Computed values

Q: What does r2SCAN+U, at 300 K with vibrations give for Cr2NbO14SbY4 in P2221?
A: The volume at 300 K with vibrations by r2SCAN+U is 12.18 Å³ per atom.